DFT results

Th5Be4Ga2Si5 (P-3m1), (0001) surface; DFT (r2SCAN); work function φ 4.6 eV